- Bi2Si2O7 in P-1, no. 2, NM calculation: DFT-r2SCAN formation energy from the elements -2.27 eV per atom